SrTa2O6 (strontium metatantalate) (space group C2/m), (010) slab, 7.7 Å thick film | r2SCAN+rVV10 | electron affinity χ 2.41 eV